Calculated properties

| Compound | Symmetry | Method | Energy of formation [eV per atom] |
|---|---|---|---|
| YPd₂Al | P6₃/mmc, No. 194 | r²SCAN | -1.0 |